hexagonal niobium diboride, Y substituting for Nb, 1/8 substitution
functional: r2SCAN meta-GGA
remark: doubtful
energy of substitution: 0.17 eV

CsCl-type CoFe, As substituting for Fe, 1/16 substitution
functional: PET-OMat-S (machine-learned potential)
energy of substitution: 0.02 eV

Ir2PtNiAl4 (P4mm), Co substituting for Ir (8-fold site), 1 in 8
functional: r2SCAN meta-GGA
energy of substitution: 1.06 eV

trigonal NbS (niobium monosulfide) (P-3m1, #164), Pb substituting for Nb, 1/18 substitution
functional: HSE06 hybrid DFT
energy of substitution: 3.68 eV

trigonal YPtSn (P31m, #157), La substituting for Y, 1/9 substitution
functional: r2SCAN meta-GGA
energy of substitution: 0.21 eV

orthorhombic YAgZrS4 (Imma, #74), Br substituting for S (next to 1 Ag, 2 Y and 1 Zr), 1/16 substitution
functional: MS-B86bl
remark: doubtful: it includes the strain energy of another functional's geometry
energy of substitution: 0.30 eV

MgZn6Te7 (R3m), Al substituting for Zn (site 5 of 6), 1 in 18
functional: r2SCAN+D4
remark: doubtful
energy of substitution: 1.44 eV

tetragonal Rh2Pt9Au (P4/mmm, #123), Ag substituting for Rh, 1/4 substitution
functional: vdW-DF2
energy of substitution: 0.02 eV

orthorhombic Ba2ScPd4Sb3 (C222, #21), La substituting for Ba, 1/6 substitution
functional: OFR2
remark: doubtful: it includes the strain energy of another functional's geometry
energy of substitution: -0.52 eV

trigonal Ga2Al4N3As3 (P3m1, #156), Si substituting for As (next to 1 Al and 3 Ga), 1/9 substitution
functional: DFT (PBEsol)
energy of substitution: 0.60 eV

trigonal La9Al3O2 (P-3m1, #164), C substituting for O, 1/4 substitution
functional: r2SCAN+D3(BJ)-ATM
energy of substitution: 5.14 eV

monoclinic HfCr3 (C2/m, #12), Ti substituting for Hf (16-fold site), 1/9 substitution
functional: DFT (PBEsol)
energy of substitution: 0.04 eV

monoclinic Ta2WS5Se (Cm, #8), N substituting for S (site 3 of 3), 1/20 substitution
functional: r2SCAN+D3(BJ)
energy of substitution: 1.55 eV

α-NiMoO4 (C2/m), Ta substituting for Ni (site 1 of 2), 1 in 4
functional: r2SCAN meta-GGA
remark: doubtful
energy of substitution: -3.02 eV

RaO (Fm-3m), Cs substituting for Ra, 1 in 16
functional: MS-B86bl
remark: doubtful: it includes the strain energy of another functional's geometry
energy of substitution: 3.15 eV

orthorhombic Cd2GeAs4 (Pnma, #62), Sb substituting for Cd, 1/8 substitution
functional: r2SCAN meta-GGA
remark: doubtful
energy of substitution: 1.68 eV